## tetragonal Al$_4$GaN$_4$As in #119, +3% [001] uniaxial strain, lateral dimensions fixed
DFT-HSE06 results
theoretical band gap: 0.00 eV

## trigonal TaW$_3$SSe$_7$ in #156, -1.5% [11$\bar{2}$0] uniaxial strain, lateral dimensions fixed
vdW-DF-cx results
theoretical band gap: 0.00 eV

## orthorhombic Zr$_3$Ir$_4$Ge$_4$ in #71
DFT-r2SCAN results
theoretical band gap: 0.00 eV

## monoclinic TlInSn$_2$Bi$_2$ in #8
DFT-PBEsol results
theoretical band gap: 0.00 eV